Simulation summary

1. beta-Si3N4 (P63/m), Al on Si's site next to Hf on Si's site: PBE0 transition level above valence band (0/-1) 1.08 eV
2. Ruddlesden-Popper Sr2HfO4 (I4/mmm), interstitial Hf: DD-RSH-CAM (remark: The perfect crystal gains by a distortion that a defect or a carrier set off in another calculation, so it is probably unstable at 0 K, and these numbers are for the undistorted form) transition level above valence band (+4/+2) 4.81 eV, transition level below conduction band (+4/+2) 1.90 eV
3. WZ indium monophosphide, P_In defect: DD-RSH-CAM transition level above valence band (+2/+1) 0.97 eV, transition level below conduction band (+2/+1) 0.57 eV, transition level above valence band (+1/0) 1.01 eV, transition level below conduction band (+1/0) 0.53 eV
4. ordered Ga0.25Al1.75O3 (R-3), N_O defect, on the 18f position with (x, y, z) = (0.0, 0.16, 0.25): r2SCAN with HSE06 band edges transition level above valence band (+3/+2) 0.76 eV, transition level below conduction band (+3/+2) 6.64 eV, transition level above valence band (+2/+1) 1.26 eV, transition level below conduction band (+2/+1) 6.14 eV, transition level above valence band (+1/0) 1.27 eV, transition level below conduction band (+1/0) 6.13 eV
5. La5Li5N12Si4 (P-4b2), Cr_Li defect, Wyckoff site 2c, atomic coordinates 0, 0.5, 0: r2SCAN with HSE06 band edges transition level above valence band (+2/+1) 1.77 eV, transition level below conduction band (+2/+1) 1.77 eV, transition level above valence band (+1/0) 2.40 eV, transition level below conduction band (+1/0) 1.13 eV
6. hafnium(IV) silicate (HfSiO4) (I41/amd), Mo_Si defect: r2SCAN with HSE06 band edges transition level above valence band (+2/+1) 2.98 eV, transition level below conduction band (+2/+1) 4.27 eV, transition level above valence band (+1/0) 3.77 eV, transition level below conduction band (+1/0) 3.47 eV, transition level above valence band (0/-1) 5.21 eV, transition level below conduction band (0/-1) 2.03 eV
7. Al14Mg3O24 (Cm), Mg_Al defect, Wyckoff 4b, (x, y, z) = (0.0, 0.25, 0.38): hybrid DFT (HSE06) (remark: further charges may be stable) transition level above valence band (0/-1) 0.81 eV, transition level below conduction band (0/-1) 5.62 eV
8. Li2PtH6 (Fm-3m), Zn on Li's site: hybrid DFT (HSE06) transition level above valence band (+1/0) 3.86 eV, transition level below conduction band (+1/0) 0.03 eV